Within r2SCAN+D3(BJ), ScNb₂B₆ in P6/mmm, no. 191 is found to have a cell volume per atom of 9 Å3/atom. Within PET-OMat-S (machine-learned potential), CaPdBi in F4̄3m, no. 216 is found to have a cell volume per atom of 26 Å3/atom. Li₂MgZnN₂ in R3m, no. 160 was studied in GGA-PBEsol, where its cell volume per atom equals 10 Å3/atom. YAgZrS₄ in Imma, no. 74 was studied in PET-OMat-S (machine-learned potential), where its cell volume per atom equals 24 Å3/atom.